Computed values

Compound, Symmetry, Case, Theory, ¹¹B Fermi contact term A_iso [MHz], Axial part b of the boron-11 hyperfine tensor (where A∥ = a + 2b) [MHz], ¹¹B nuclear quadrupole coupling eQV_zz/h [MHz], N↑ − N↓ in the atom's Voronoi cell [electrons]
BN, F-43m, "C on B's site next to S on N's site, charge +1, spin 1/2, about C3v symmetry, nucleus: B with 4 N at 1.55 to 1.61 Å, 2.6 Å from the atom with the most spin, mean of 6 alike", PBEsol on HSE06 geometries, 2.50, 0.98, 0.60, 0.011